DFT results

formula & space group & case & functional & remark & result \\
\hline
Ca2Pd6As3 & P-62m & (10-10) surface, 6.3 Å film & r²SCAN & - & mean nearest-neighbour (NN) spacing 2.539 angstrom; slab thickness between the outermost nuclei 4.821 angstrom; minimum nearest-neighbour distance 2.437 angstrom \\
(110)-oriented NbRhCuIn surface & #216 & 4.4 Å thin film & r²SCAN & - & mean nearest-neighbour (NN) spacing 2.614 angstrom; slab thickness between the outermost nuclei 2.857 angstrom; minimum nearest-neighbour distance 2.463 angstrom \\
(110)-oriented CaIn2SnBi2 surface & #26 & 8.6 Å thin film & GGA-PBEsol & - & mean nearest-neighbour (NN) spacing 3.069 angstrom; slab thickness between the outermost nuclei 8.557 angstrom; minimum nearest-neighbour distance 2.998 angstrom \\
(110)-oriented NbReS2Te2 surface & #44 & 15.3 Å thin film & GGA-PBEsol & - & mean nearest-neighbour (NN) spacing 2.476 angstrom; slab thickness between the outermost nuclei 14.68 angstrom; minimum nearest-neighbour distance 2.302 angstrom \\
(11-20)-oriented Bi2SbTe surface & #166 & 11.5 Å thin film & GGA-PBEsol & - & mean nearest-neighbour (NN) spacing 3.023 angstrom; slab thickness between the outermost nuclei 9.276 angstrom; minimum nearest-neighbour distance 2.939 angstrom \\
(100)-oriented CaIr2GaSi surface & #129 & 6.2 Å thin film & r²SCAN & - & mean nearest-neighbour (NN) spacing 2.516 angstrom; slab thickness between the outermost nuclei 4.262 angstrom; minimum nearest-neighbour distance 2.332 angstrom \\
(010)-oriented MnPt6Zn5 surface & #65 & 6.0 Å thin film & GGA-PBEsol & not the ground state & mean nearest-neighbour (NN) spacing 2.613 angstrom; slab thickness between the outermost nuclei 4.202 angstrom; minimum nearest-neighbour distance 2.562 angstrom \\
(001)-oriented indium(III) antimonide surface & #136 & 11.6 Å thin film & r²SCAN & - & mean nearest-neighbour (NN) spacing 2.807 angstrom; slab thickness between the outermost nuclei 9.790 angstrom; minimum nearest-neighbour distance 2.781 angstrom \\
LaRhPdSbAs & - & (100) film, about 9 Å thick (on the ordered crystal's own axes), with Cu for the outermost Rh & GGA-PBEsol & - & mean nearest-neighbour (NN) spacing 2.657 angstrom; thickness between the outermost atoms 7.197 angstrom; shortest interatomic distance between a substituted site and the remainder of the film 2.454 angstrom \\
Sc2ZrIn & I4/mmm & (100) surface, 10.9 Å film & r²SCAN & - & mean nearest-neighbour (NN) spacing 3.078 angstrom; slab thickness between the outermost nuclei 8.796 angstrom; minimum nearest-neighbour distance 3.021 angstrom \\
(10-10)-oriented HfNiAuAl surface & #164 & 7.3 Å thin film & r²SCAN & - & mean nearest-neighbour (NN) spacing 2.521 angstrom; slab thickness between the outermost nuclei 6.187 angstrom; minimum nearest-neighbour distance 2.404 angstrom \\
(100)-oriented TaNbSn surface & #107 & 7.0 Å thin film & r²SCAN & - & mean nearest-neighbour (NN) spacing 2.759 angstrom; slab thickness between the outermost nuclei 5.694 angstrom; minimum nearest-neighbour distance 2.681 angstrom \\
Li2PdI6 & P-31m & sheet, 1 layer & HSE06+D3 & - & mean nearest-neighbour (NN) spacing 2.732 angstrom; thickness between the outermost atoms 3.154 angstrom; unit-cell edge length a 7.062 angstrom \\
NiAl3 & Pnma & (001) surface, 4.8 Å film & r²SCAN & - & mean nearest-neighbour (NN) spacing 2.331 angstrom; slab thickness between the outermost nuclei 2.679 angstrom; minimum nearest-neighbour distance 2.258 angstrom \\
(010)-oriented V3C surface & #63 & 12.6 Å thin film & r²SCAN & - & mean nearest-neighbour (NN) spacing 2.185 angstrom; slab thickness between the outermost nuclei 11.48 angstrom; minimum nearest-neighbour distance 2.132 angstrom \\
Hf6Zr2N & Fm-3m & (111) surface, 15.4 Å film & r²SCAN & - & mean nearest-neighbour (NN) spacing 2.419 angstrom; slab thickness between the outermost nuclei 12.85 angstrom; minimum nearest-neighbour distance 2.189 angstrom \\
(001)-oriented Mn2Fe surface & #15 & 5.9 Å thin film & r²SCAN & doubtful & mean nearest-neighbour (NN) spacing 2.352 angstrom; slab thickness between the outermost nuclei 3.811 angstrom; minimum nearest-neighbour distance 2.345 angstrom \\
(001)-oriented Mg4In3Ga2 surface & #12 & 8.9 Å thin film & r²SCAN & - & mean nearest-neighbour (NN) spacing 2.926 angstrom; slab thickness between the outermost nuclei 7.594 angstrom; minimum nearest-neighbour distance 2.888 angstrom \\
lead sesquioxide & - & (001)-oriented film, thickness of about 9 Å, with substitution of the outermost Pb by Sn & GGA-PBEsol & - & mean nearest-neighbour (NN) spacing 2.149 angstrom; thickness between the outermost atoms 7.463 angstrom; shortest interatomic distance between a substituted site and the remainder of the film 2.118 angstrom \\
In2Ga3PAs4 & Imm2 & (010) surface, 10.2 Å film & HSE & - & mean nearest-neighbour (NN) spacing 2.464 angstrom; slab thickness between the outermost nuclei 8.868 angstrom; minimum nearest-neighbour distance 2.429 angstrom \\
(010)-oriented Ga2S2Te surface & #9 & 13.9 Å thin film & HSE & - & mean nearest-neighbour (NN) spacing 2.306 angstrom; slab thickness between the outermost nuclei 13.39 angstrom; minimum nearest-neighbour distance 2.071 angstrom \\
(010)-oriented Mg2Au3Cu surface & #65 & 20.2 Å thin film & r²SCAN & - & mean nearest-neighbour (NN) spacing 2.717 angstrom; slab thickness between the outermost nuclei 18.25 angstrom; minimum nearest-neighbour distance 2.656 angstrom \\
(001)-oriented FePTe surface & #14 & 5.5 Å thin film & r²SCAN & - & mean nearest-neighbour (NN) spacing 2.283 angstrom; slab thickness between the outermost nuclei 3.620 angstrom; minimum nearest-neighbour distance 2.115 angstrom \\
Mg2Au3Bi & P4/mmm & (110) surface, 7.1 Å film & r²SCAN & - & mean nearest-neighbour (NN) spacing 2.817 angstrom; slab thickness between the outermost nuclei 5.027 angstrom; minimum nearest-neighbour distance 2.703 angstrom \\